hexagonal SiC [P6₃mc], Si-site Mg at the Si-core 90° partial (Shockley type, basal plane), 4H polytype, Burgers vector 1/3⟨1-100⟩, line along ⟨11-20⟩, glide plane (0001), core structure: glide set, with the double-period reconstruction, one defect per 12.3 Å of line
functional: DFT (r2SCAN)
remark: this method missed its lab check in Si
segregation energy from the bulk (charge state -2) to the dislocation core (charge state 0), Fermi level at mid-gap, sign chosen so that positive means attraction: 1.52 eV
binding energy to the dislocation in charge state +1 (positive = attractive): 3.39 eV
binding energy to the dislocation in charge state 0 (positive = attractive): 2.81 eV
binding energy to the dislocation in charge state -1 (positive = attractive): 1.58 eV
binding energy to the dislocation in charge state -2 (positive = attractive): 1.23 eV

cubic Si [Fd-3m], Al_Si at the perfect screw dislocation, Burgers vector 1/2⟨110⟩, line along ⟨110⟩, core structure: glide set, reconstructed with a double period, one defect per 15.4 Å of line
functional: DFT (r2SCAN)
remark: this method missed its lab check
segregation energy to the dislocation with EF at VBM + 0.21 eV, sign chosen so that positive means attraction: 0.36 eV
segregation energy to the dislocation with EF at VBM + 0.57 eV, sign chosen so that positive means attraction: 0.36 eV